Computed values

orthorhombic intermetallic BaAu₃Cd₂ (#62), (101) facet | DFT-r2SCAN | workfunction 3.05 eV
BiPtSe (P213) | r2SCAN+rVV10 | cell volume per atom 22.6 Å3/atom
orthorhombic AgMg₂InS₄ (silver magnesium indium sulfide) (#31), temperature: 300 | DFT-r2SCAN | largest principal value of the r2SCAN BTE lattice thermal conductivity tensor at 300 K 2.96 W/mK | Tr(κL)/3 of the isotopically pure material at 300 K (BTE, r2SCAN functional) 2.58 W/mK | r2SCAN BTE 4ph share of heat-carrying phonon scattering at T = 300 K 21.0 % | mean free path above which phonons carry half of the heat at 300 K (Boltzmann transport, r²SCAN) 86.1 nm | BTE-calculated LTC along the a axis at 300 K using r2SCAN 2.96 W/mK | κ_lat,b (300 K, BTE, r2SCAN) 2.16 W/mK
monoclinic Ho₂Mn₂C₃ (holmium manganese carbide) (#12) | r2SCAN+DMFT at 600 K with a fixed double counting (remark: with mostly assumed scattering) | S²σ (paramagnetic, DMFT, T = 600 K) 0.1 μW/(cm K²) | κel (DMFT, PM phase, T = 600 K) 13.9 W/mK
MgAl2Te4 (I-4) | DFT-r2SCAN | D_calc 4.24 g/cm^3 | signed distance to the hull of all other phases (positive above) -12 meV per atom
CdAsP (I212121) | HSEsol | theoretical direct band gap 1.75 eV | theoretical electronic band gap Eg with SOC included 1.17 eV | D_calc 5.25 g/cm^3 | signed distance to the hull of all other phases (positive above) 30 meV per atom
monoclinic Mo₂SeS₃ (#11), temperature: 300, mass of: Se, mass: 32.1 | Boltzmann equation in r2SCAN+rVV10, with Se's mass set to 32.1 | share of κ_lat due to interband phonon tunnelling at 300 K (r2SCAN, Boltzmann equation, mass substitution on one element) 0.17 % | four-phonon scattering fraction for heat-carrying modes at 300 K from the Boltzmann transport equation with r2SCAN and an altered atomic mass for one element 2.3 % | mean free path above which phonons carry half of the heat at 300 K (Boltzmann transport equation, r²SCAN, altered mass for one element) 146.7 nm | a-axis lattice thermal conductivity κ_lat at 300 K with mass substitution on one element (r2SCAN, phonon BTE) 80.34 W/mK | b-axis lattice thermal conductivity at 300 K (BTE, r2SCAN) with the atomic mass of one element changed 92.21 W/mK | lattice thermal conductivity along the c axis at 300 K (BTE, r2SCAN, one element's mass modified) 3.09 W/mK
NiCu2Zn (P4/mmm) | DFT-r2SCAN | shear modulus 71 GPa | Young's modulus of elasticity 186 GPa
Ca10InNb5O24 (P-1), start: r²SCAN, carriers: electrons | G0W0 from r2SCAN, with spin-orbit coupling where it matters, at 300 K | m*_DOS (electrons, G0W0) 2.76 m_e
YMgAu (P-62m) | DFT-r2SCAN | D_calc 7.58 g/cm^3 | signed distance to the hull of all other phases (positive above) -35 meV per atom | atomization energy per atom 3.82 eV atom⁻¹ | density of states at the Fermi energy 0.70 per eV per atom
reidite (ZrSiO4) (I41/a) | DFT-r2SCAN | theoretical direct band gap 4.83 eV
K2TiO3 (Cmcm) | r2SCAN+U | net spin moment 0.00 μ_B/atom
NaPdF3 (Pnma) | DFT-r2SCAN | net spin moment 0.00 μ_B/atom
monoclinic Sn₆Te₅ (tin telluride) (#12) | G0W0 from HSE06 with spin-orbit coupling | E_inv (G0W0, negative for inverted bands) 0.41 eV | classification margin from one-shot GW 0.41 eV
Na3Zn2SbO6 (C2/m) | DFT-HSE06 | theoretical band gap 4.00 eV
orthorhombic KAlSb₄ (potassium aluminum antimonide) (#62) | DFT-HSE06 | theoretical direct band gap 0.76 eV | D_calc 4.56 g/cm^3 | signed distance to the hull of all other phases (positive above) -29 meV per atom
monoclinic palladium disulfide (PdS₂) (#15) | DFT-r2SCAN | net spin moment 0.00 μ_B/atom
monoclinic Ag₂Ga₂Te₃Se (#5), temperature: 300 | Boltzmann equation in PBEsol | PBEsol-BTE ⟨κ_lat⟩ at 300 K 1.68 W/mK | lattice thermal conductivity along the least conductive direction at 300 K (BTE, PBEsol) 1.59 W/mK | ratio of highest to lowest directional lattice thermal conductivity at 300 K from the Boltzmann transport equation with PBEsol 1.09 | average phonon linewidth-to-frequency ratio at 300 K from the Boltzmann transport equation with PBEsol 3.20 % | κC/(κP + κC) at T = 300 K (PBEsol phonon BTE) 4.59 %
orthorhombic Zn₅Te₄S (#44) | r2SCAN+rVV10 | cell volume per atom 26.2 Å3/atom
orthorhombic intermetallic Ti₂Zn₂Al (#65) | DFT-r2SCAN | E_form -0.33 eV atom⁻¹
rhombohedral magnesium cyanamide (MgCN₂) (#166) | strained cells' levels (r2SCAN, without spin-orbit coupling) | hole deformation potential 2.2 eV
Ta3N5 (Cmcm) | DFT-HSE06 | κ_lat (a axis, 300 K, HSE06 BTE) 17.88 W/mK | lattice thermal conductivity along the b axis at 300 K from the Boltzmann transport equation with HSE06 11.69 W/mK | lattice thermal conductivity along the c axis at 300 K (BTE, HSE06) 14.76 W/mK | κ-weighted median phonon MFP (HSE06, BTE, 300 K) 79.2 nm | isotropic average of κl at 300 K in the absence of isotopic disorder (HSE06 Boltzmann transport calculation) 14.78 W/mK | 4ph share of the total scattering rate of heat-carrying phonons at 300 K (HSE06 phonon BTE) 5.1 %
monoclinic SiPN₃ (#4) | DFT-r2SCAN | shear modulus 118 GPa | Young's modulus of elasticity 279 GPa
monoclinic LaTcN₃ (lanthanum technetium nitride) (#15) | DFT-r2SCAN | net spin moment 0.00 μ_B/atom
monoclinic GaGeO₃ (#9), wavelength: 193, thickness: 2000, diameter: 50, bias: 3, gap: HSE06, bands: semilocal | HSE06, with r2SCAN's spin-orbit correction | theoretical energy gap of the photodiode's absorbing layer 2.96 eV
orthorhombic intermetallic ZrAu₃ (#59) | DFT-r2SCAN | incompressibility 159 GPa
cubic Zn₄OS₃ (#215) | DFT-HSE06 | theoretical direct band gap 2.29 eV
HfCrB4 (P6/mmm) | DFT-r2SCAN | cell volume per atom 8.9 Å3/atom
InAl3P4 (P-43m) | DFT-r2SCAN | r2SCAN high-frequency relative permittivity 7.85
orthorhombic Y₃ScS₆ (yttrium scandium sulfide) (#58) | DFT-r2SCAN | D_calc 3.98 g/cm^3 | signed distance to the hull of all other phases (positive above) 13 meV per atom | atomization energy per atom 5.76 eV atom⁻¹
trigonal potassium indium tungstate (KInW₂O₈) (#164) | DFT-r2SCAN | shear modulus 18 GPa | Young's modulus of elasticity 47 GPa
orthorhombic Sn₃SbTe₂ (#71) | r2SCAN+rVV10 | D_calc 6.70 g/cm^3 | signed distance to the hull of all other phases (positive above) 23 meV per atom | atomization energy per atom 3.20 eV atom⁻¹ | density of states at the Fermi energy 0.42 per eV per atom